According to optB88-vdW//r2SCAN+rVV10, the reaction MoO2Cl2 → MoO2Cl* + Cl* at a full inhibitor layer of butanal (bound by butanal → C4H7O* + ½ H2; 4.0 per nm²) on bare W(110) (1.48 nm² cell) (remark: not checked against measurements) has a transition-state energy (relative to the separated reactants) of -0.36 eV, an activation barrier (from the adsorbed state) of 1.00 eV and a reaction energy (from the separated reactants to the adsorbed products) of -1.05 eV.
At the DFT (r2SCAN) level, C interstitial at the 90° Shockley partial dislocation in silicon (Fd3̄m) (Burgers vector 1/6⟨112⟩, line along ⟨110⟩, glide plane (111), core structure: glide set, with the double-period reconstruction, one defect per 15.4 Å of line) (remark: this method missed its lab check) shows a binding energy to the dislocation (positive if they attract, Fermi level 0.07 eV above the valence band) of 1.81 eV and a binding energy to the dislocation (positive if they attract, Fermi level 0.59 eV above the valence band) of 1.86 eV.
According to hybrid DFT (HSE06), one added water molecule (whole or as two hydroxyls) in amorphous InGaZnO4 of low density (5.53 g/cm³) (at a site beside a void where it rests at charge 0 as two hydroxyls, with O bonded to Ga at 1.87 Å, Zn at 1.94 Å, and O bonded to Zn at 2.02 Å, Zn at 2.02 Å, In at 2.42 Å, Fermi level at the conduction band minimum, against water vapour) (remark: a learned potential made the glass; not checked against measurements, and a related check on crystals missed; without dispersion; one site in one model) has a formation energy (charge 0) of -1.09 eV.
According to LAK with a full core hole on r2SCAN geometries, an O atom (neighbours Ga at 1.84 Å (which has 3 O), In at 2.13 Å (6 O), In at 2.15 Å (6 O); 3.07 Å from the defect) at an O vacancy (charge 0; the missing O was bonded to 1 In, 1 Ga and 1 Zn; nearest metals Zn at 1.5 Å, Ga at 1.7 Å, In at 2.1 Å, Ga at 2.9 Å and Zn at 3.5 Å) in amorphous mixed oxide of indium, gallium and zinc in the atomic proportions 2:1:1 (smeared by 1 eV, energy axis anchored to the peak position measured for ZnO) (remark: not checked against measurements; a learned potential made the glass) has a peak cross-section of the O K-edge absorption (1st of 4 peaks) of 0.96 Mb, a peak cross-section of the O K-edge absorption (2nd of 4 peaks) of 0.68 Mb, a peak cross-section of the O K-edge absorption (3rd of 4 peaks) of 0.77 Mb and a peak cross-section of the O K-edge absorption (4th of 4 peaks) of 0.45 Mb.
At the hybrid DFT (HSE06) level, interstitial Au in wurtzite GaN (P63mc) (in its lowest form at each charge) (remark: not checked against measurements) shows a change in formation energy at a hydrostatic volume change of -1.5% (charge +1, Fermi level at the valence band top) of 437 meV, a change in formation energy at a hydrostatic volume change of +1.5% (charge +1, Fermi level at the valence band top) of -423 meV, a change in formation energy at -2% biaxial strain in the (001) plane (charge +1, Fermi level at the valence band top) of 724 meV, a change in formation energy at +2% biaxial strain in the (001) plane (charge +1, Fermi level at the valence band top) of -693 meV, a change in formation energy at -1% strain under uniaxial stress along [100] in the most favourable orientation (charge +1, Fermi level at the valence band top) of 115 meV and a change in formation energy at +1% strain under uniaxial stress along [100] in the most favourable orientation (charge +1, Fermi level at the valence band top) of -132 meV.
According to DFT-PBEsol, Ga migration by the vacancy mechanism in Cu (Fm-3m) (path: the lowest for long-range travel, on Cu's site, paired with a vacancy of Cu) (remark: a rival form or path lies close; this method missed its lab check) has a migration volume (positive if pressure raises the barrier) of 1.6 Å³, a slope of the migration barrier with tensile biaxial strain in the (111) plane (minimum over orientations) of -26 meV/%, a slope of the migration barrier with tensile biaxial strain in the (111) plane (maximum over orientations) of -16 meV/%, a slope of the migration barrier with tensile strain under uniaxial stress along [100] (minimum over orientations) of -61 meV/% and a slope of the migration barrier with tensile strain under uniaxial stress along [100] (maximum over orientations) of 27 meV/%.
According to optB88-vdW//r2SCAN+rVV10, the reaction O-H* + BuCCH → O-(BuCCH·H)* (BuCCH = 1-hexyne) on amorphous Al2O3 with 7.2 OH per nm² (1.11 nm² cell) (remark: not checked against measurements; includes a surface proton's move; one patch of a glass that a learned potential made; other bonds change too; the slab has a lower form) has a reaction energy (from the separated reactants to the adsorbed products) of -0.85 eV.
At the rev-vdW-DF2 level, the AlCl₃ adsorbate on Mo(321) (remark: this method missed its lab check on binding energies; some starts fell apart, so it may be short-lived) shows a harmonic free energy of adsorption at 10 Pa (200 °C) of -2.24 eV, a harmonic free energy of adsorption at 10 Pa (300 °C) of -1.99 eV and a harmonic free energy of adsorption at 10 Pa (400 °C) of -1.73 eV.
According to PBEsol ΔSCF on r2SCAN+rVV10 geometries, a Si atom (in H4NSi3; bonded to 2 H and N, and to Ru of the surface) of reacted trisilylamine (split into H4NSi3 (on O and Ru) and 5 × H (on Ru)) on Ru(0001), with a quarter layer of O in hcp hollows (2×2) (coverage 0.99 per nm²) (remark: not checked against measurements; other products may be lower) has a core-level Si 2p3/2 binding-energy shift (relative to Si bonded to 3 H and N in gaseous SiH3(NSi2H6), after adding the adsorbate-free surface's work function) of -2.10 eV.
At the r2SCAN + T-matrix and Boltzmann transport level, a Si-for-Ga substitution in zinc-blende gallium arsenide (F4̄3m) (N_defect = 1e20 cm^-3, charge state +1, free-carrier scattering omitted) (remark: this method missed its lab check on dopants that give free carriers; the defect's scattering is probably a little low) shows a mean phonon-defect scattering rate from the force-constant change alone (0.5 THz) of 0.0016 ns⁻¹, a mean phonon-defect scattering rate from the force-constant change alone (1 THz) of 0.029 ns⁻¹, a mean phonon-defect scattering rate from the force-constant change alone (1.5 THz) of 0.32 ns⁻¹, a mean phonon-defect scattering rate from the force-constant change alone (2 THz) of 4.0 ns⁻¹, a mean phonon-defect scattering rate from the force-constant change alone (3 THz) of 17 ns⁻¹ and a mean phonon-defect scattering rate from the force-constant change alone (4 THz) of 1.1 ns⁻¹.
According to vdW-DF2, SiMe3(OH) adsorbed on TiN(111), with a full layer of NH in the places of the next N (coverage 1.08 per nm², intact) (remark: not checked against measurements; an idealized termination) has an adsorption energy (negative if bound) of -0.51 eV.
At the PBEsol ΔSCF on r2SCAN+rVV10 geometries level, a Cl atom (in BCl2; bonded to B; one of 2 alike) of reacted BCl3 (split into BCl2 (on O) and Cl (on Si)) on amorphous SiO2 with 4.1 F per nm² (coverage 0.69 per nm²) (remark: its lab check passed, but had no case like this; one small patch, and a learned potential made the glass; the surface is metastable, as it has a lower form; other products may be lower) shows a core-level Cl 2p3/2 binding energy (from the vacuum level of the adsorbate-free surface, calibrated to one measured line) of 206.26 eV.
According to hybrid DFT (HSE06), a vacancy of S in free-standing monolayer MoS2 (2H) under 2% biaxial compression (remark: such sites, shapes and spins missed their lab check) has a net spin moment (charge +1) of 1 μB, a net spin moment (charge 0) of 0.0 μB and a net spin moment (charge -1) of 1 μB.
According to scalar-relativistic r2SCAN, the Re–Bi pair (neutral atoms, isolated) (lowest electronic state found, interaction energy divided by the bare nuclear Coulomb repulsion) (remark: not checked against measurements; lacks spin-orbit coupling, which matters here) has a screening function (1.2 Å apart) of 0.00207, a screening function (1.3 Å apart) of 0.00148, a screening function (1.4 Å apart) of 0.00106, a screening function (1.5 Å apart) of 0.000758, a screening function (1.6 Å apart) of 0.000525 and a screening function (1.8 Å apart) of 0.000223.
At the optB88-vdW//rev-vdW-DF2 level, the reaction CH2NH2* → CH2* + NH2* on Si-terminated PtSi(011) (axes b < a < c) (remark: not checked against measurements) shows a reaction energy (each species adsorbed separately) of -0.42 eV.
According to r2SCAN on r2SCAN+rVV10 geometries, a surface N atom (bonded to H and 3 Al; level with the adsorbate-free surface's top heavy atom) beside reacted H2O (split into OH (on Al) and H (on N)) on bare AlN(10-10) (coverage 1.08 per nm²) (remark: other products may be lower) has a Bader charge of N (ground state) of -2.03 e and a Bader charge of N (with the core hole, counting its charge) of -1.59 e.